Formula, System, Theory, Remark, Result
reaction Ir(EtCp)(chd)* → Ir(cyclo[C(CHCH3)CHCHCHCH])(chd)* + H* on Ir(211) precovered with 7.7 NH per nm², "1.82 nm² cell, chd: 1,3-cyclohexadiene", r2SCAN+rVV10//rev-vdW-DF2, "the same calculation in rev-vdW-DF2 missed its lab check on clean surfaces' barriers; an adsorbate's ring lies on the surface, and has nearly left its metal", activation barrier relative to the adsorbed reactant 1.02 eV
wurtzite Al0.67Sc0.33N co-doped with Mg (2.08% of cation sites) and Si (2.08% of cation sites), "cell and ions relaxed to zero stress, single Al30Sc16SiMgN48 SQS cell", DFT (LDA), the same calculation in r2SCAN+rVV10 missed its lab check, kt^2 26.2 %
MgO, "vanadium replacing magnesium, charge 0, spin 3/2, about Oh symmetry, nucleus: V with 6 O at 2.14 Å, part of the defect and with the most spin", r2SCAN on HSE06 geometries, -, site spin magnetisation (Voronoi-cell integration) 2.648 electrons
β-Si3N4(0001) with NH2 and NH coverages of 6.0 and 6.0 nm⁻², "band of the rock of CH3 bonded to C (mixed with the C-C stretch of CH3 bonded to C; 2 modes per cell) at the reacting site after the step N-H* + Ru(EtCp)(dmpd) → N-Ru(EtCp)* + Hdmpd (dmpd = 2,4-dimethylpentadienyl), 1.5 nm² surface cell", r2SCAN+rVV10, not checked against measurements; the product may have lower forms, "integrated IR absorption intensity per cell, polarised along the surface normal 0.1 km/mol"